Simulation summary

Formula  Case  Functional  Remark  Lower bound on log10(r_uptake on Ru(0001) / r_uptake on SiOCH) at 150 °C  log10(uptake rate on Ru(0001) / uptake rate on SiOCH) at 150 °C, upper limit
bare Ru(0001) vs. methylated amorphous SiO2 standing in for SiOCH, σ(Si-CH3) = 2.8 nm⁻², σ(OH) = 1.4 nm⁻²  initial uptake of bis(ethylcyclopentadienyl)ruthenium after the inhibitor iodoethane (100 Pa; a layer with a one-molecule gap in each cell wherever it stays), partial pressure of the precursor: 10 Pa  transition-state theory on optB88-vdW//r²SCAN+rVV10 (no better than guessing on published processes)  r2SCAN+rVV10 missed its lab check on sticking probabilities; first steps on ideal surfaces, not a film's selectivity; one patch of a glass that a learned potential made; the limits are for a further step that takes 1 s or no time; the slab may have a lower form; this approach missed its lab check on selectivity; uptake on Ru(0001) may be too high; uptake on SiOCH may be too high  14.4  18.1